Computed values

Task: estimate the HSE06@PBE result for the (100) face of In2AlP2As (space group Imm2) (4.2 Å thick).
Answer: calculated minimum direct energy gap 2.671 eV

Task: estimate the DFT (PBEsol) result for the (001) surface of karrooite (MgTi2O5) (space group Cmcm) (15.2 Å film).
Answer: calculated minimum direct energy gap 2.528 eV
Measurements on bulk MgTi2O5 (Cmcm) find a band gap of 3.6 eV (298 K).

Q: What does HSE06@PBE give for In2GaAlN4 (space group P3m1)?
A: The calculated minimum direct energy gap is 1.535 eV.

Q: What does HSE06@PBE give for BeZnSe2 (space group P3m1)?
A: The calculated minimum direct energy gap is 3.134 eV.